First-principles data

reaction Rh(C2H4)2(acac)(g) + 47/6 O3(g) → Rh(s) + 9 CO2(g) + 15/2 H2O(g), acac: acetylacetonate
functional: ωB97M(2) with measured sublimation enthalpies
remark: the same calculation in ωB97M-V missed its lab check
reaction enthalpy at 298 K: -66.27 eV

reaction Mo(CH2CHCH2)Cp(CO)2(g) + 23/3 O3(g) → Mo(s) + 10 CO2(g) + 5 H2O(g)
functional: ωB97M-V with measured sublimation enthalpies
remark: this method missed its lab check
reaction enthalpy at 298 K: -65.68 eV

reaction 1/2 [Al(N(CH3)2)3]2(g) + 1/2 [Cu(Me-amd)]2(g) → Cu(s) + Al(N(CH3)2)2(Me-amd)(g) + CH3NCH2(g) + 1/2 H2(g), Me-amd: N,N'-dimethylacetamidinate
functional: ωB97M(2) with measured sublimation enthalpies
remark: the same calculation in ωB97M-V missed its lab check
reaction enthalpy at 298 K: 0.87 eV

the reaction WH2Cp2(g) + 20 N2O(g) → W(s) + 10 CO2(g) + 6 H2(g) + 20 N2(g)
functional: CCSD(T) with measured sublimation enthalpies
reaction enthalpy at 298 K: -61.27 eV

the reaction Ru(CH2CHCHCH2)(PhEt)(g) + 2 CH3OH(g) → Ru(s) + 6 C2H4(g) + 2 CO(g), PhEt: ethylbenzene
functional: ωB97M(2) with measured sublimation enthalpies
remark: the same calculation in ωB97M-V missed its lab check
reaction enthalpy at 298 K: 3.65 eV

reaction 2 Ni(dmap)2(g) + 4 SiHCl3(g) → Ni2Si(s) + 4 CH3N(CH3)CH2C(CH3)O(g) + 3 SiCl4(g) + 4 H2(g), dmap: 1-dimethylamino-2-propoxide
functional: CCSD(T) with measured sublimation enthalpies and rev-vdW-DF2's formation energy of the solid
reaction enthalpy at 298 K: 1.16 eV

reaction Sc(MeCp)3(g) + 1/2 Si2H6(g) → ScSi(s) + 3 cyclo[C(CH2)CHCHCHCH](g) + 3 H2(g)
functional: CCSD(T) with measured sublimation enthalpies and rev-vdW-DF2's formation energy of the solid
reaction enthalpy at 298 K: 5.17 eV

reaction W(CH3)6(g) + 4 SiH3Cl(g) → WSi2(s) + 2 SiCl2(g) + 6 H2(g) + 6 CH3(g)
functional: CCSD(T) with measured sublimation enthalpies and rev-vdW-DF2's formation energy of the solid
reaction enthalpy at 298 K: 7.67 eV

the reaction Ti(N(CH3)2)2Cl2(g) + 4 SiH3N(CH3)2(g) → TiSi2(s) + 6 CH3NCH2(g) + 2 SiH3Cl(g) + 6 H2(g)
functional: CCSD(T) with measured sublimation enthalpies and rev-vdW-DF2's formation energy of the solid
reaction enthalpy at 298 K: 7.35 eV

the reaction 1/2 [Cu(Me-amd)]2(g) + 7/2 [AlH(CH3)2]2(g) → CuAl2(s) + Al(Me-amd)(CH3)2(g) + 4 Al(CH3)3(g) + 7/2 H2(g), Me-amd: N,N'-dimethylacetamidinate
functional: ωB97M-V with measured sublimation enthalpies and rev-vdW-DF2's formation energy of the solid
remark: this method missed its lab check
reaction enthalpy at 298 K: -0.34 eV

PtF6 (g) + 3 SiH4 (g) = Pt (s) + 3 SiF2 (g) + 6 H2 (g)
functional: CCSD(T) with measured sublimation enthalpies
reaction enthalpy at 298 K: -14.79 eV

reaction IrF6(g) + Zn(C2H5)2(g) → Ir(s) + Zn(g) + 2 C2H2(g) + 6 HF(g)
functional: ωB97M(2) with measured sublimation enthalpies
remark: the same calculation in ωB97M-V missed its lab check
reaction enthalpy at 298 K: -1.17 eV

the reaction 5 Ti(CH3)Cl3(g) + 18 SiH4(g) → Ti5Si3(s) + 15 SiH3Cl(g) + 11 H2(g) + 5 CH4(g)
functional: ωB97M(2) with measured sublimation enthalpies and rev-vdW-DF2's formation energy of the solid
remark: the same calculation in ωB97M-V missed its lab check
reaction enthalpy at 298 K: -5.95 eV

reaction NiCp(NO)(g) + 2 AlI3(g) + 4 H2(g) → NiAl(s) + AlCp(g) + 1/2 N2(g) + H2O(g) + 6 HI(g)
functional: ωB97M-V with measured sublimation enthalpies and rev-vdW-DF2's formation energy of the solid
remark: this method missed its lab check
reaction enthalpy at 298 K: 0.81 eV

reaction Cu(hfac)2(g) + 2 [Al(CH3)2Cl]2(g) + 21/2 H2(g) → CuAl(s) + Al(hfac)(CH3)2(g) + 2 Al(CH3)Cl2(g) + CH3CCH(g) + C2H4(g) + 4 CH4(g) + 2 H2O(g) + 6 HF(g), hfac: hexafluoroacetylacetonate
functional: ωB97M-V with measured sublimation enthalpies and rev-vdW-DF2's formation energy of the solid
remark: this method missed its lab check
reaction enthalpy at 298 K: -4.96 eV

reaction 1/2 [NiCl2]2(g) + 5 SiH2Cl2(g) → NiSi(s) + 4 SiHCl3(g) + 3 H2(g)
functional: ωB97M-V with measured sublimation enthalpies and rev-vdW-DF2's formation energy of the solid
remark: this method missed its lab check
reaction enthalpy at 298 K: -3.51 eV

reaction MoCl4(g) + 8 SiH2I2(g) → MoSi2(s) + 4 SiI4(g) + 2 SiCl2(g) + 8 H2(g)
functional: ωB97M-V with measured sublimation enthalpies and rev-vdW-DF2's formation energy of the solid
remark: this method missed its lab check
reaction enthalpy at 298 K: -2.35 eV

the reaction Ni(acac)2(g) + 23 O3(g) → Ni(s) + 10 CO2(g) + 23 O2(g) + 7 H2O(g), acac: acetylacetonate
functional: CCSD(T) with measured sublimation enthalpies
reaction enthalpy at 298 K: -86.22 eV

reaction Co(CO)3(NO)(g) + 4 SiH3Cl(g) → CoSi2(s) + 2 SiCl2(g) + 3 CO(g) + 6 H2(g) + NO(g)
functional: ωB97M(2) with measured sublimation enthalpies and rev-vdW-DF2's formation energy of the solid
remark: the same calculation in ωB97M-V missed its lab check
reaction enthalpy at 298 K: 5.41 eV

reaction 8 Ti(CH3)Cl3(g) + SiCl4(g) + 4 H2(g) → TiSi(s) + 7 TiCl4(g) + 8 CH4(g)
functional: CCSD(T) with measured sublimation enthalpies and rev-vdW-DF2's formation energy of the solid
reaction enthalpy at 298 K: -7.48 eV

reaction 3/2 ScCp2Cl(g) → Sc(s) + 1/2 ScCl3(g) + 15/2 C2H2(g)
functional: CCSD(T) with measured sublimation enthalpies
reaction enthalpy at 298 K: 18.52 eV

the reaction 5 MoOCl4(g) + 4 Si2Cl6(g) + 17 H2(g) → Mo5Si3(s) + 5 SiCl4(g) + 24 HCl(g) + 5 H2O(g)
functional: ωB97M-V with measured sublimation enthalpies and rev-vdW-DF2's formation energy of the solid
remark: this method missed its lab check
reaction enthalpy at 298 K: -7.23 eV

reaction Ni(acac)2(g) + 5 AlH(CH3)2(g) → NiAl3(s) + 2 Al(acac)(CH3)2(g) + 5/2 H2(g) + 6 CH3(g), acac: acetylacetonate
functional: ωB97M(2) with measured sublimation enthalpies and rev-vdW-DF2's formation energy of the solid
remark: the same calculation in ωB97M-V missed its lab check
reaction enthalpy at 298 K: 2.67 eV

net deposition reaction TaI5 (g) + 3 Al(CH3)3 (g) -> Al3Ta (s) + 2 C2H6 (g) + 5 CH3I (g)
functional: CCSD(T) with measured sublimation enthalpies and rev-vdW-DF2's formation energy of the solid
reaction enthalpy at 298 K: 1.16 eV

reaction NiCp(NO)(g) + 2 SiH3N(CH3)2(g) → NiSi2(s) + 3/5 CpH(g) + C2H2(g) + 3 HCN(g) + CO(g) + 36/5 H2(g)
functional: CCSD(T) with measured sublimation enthalpies and rev-vdW-DF2's formation energy of the solid
reaction enthalpy at 298 K: 4.08 eV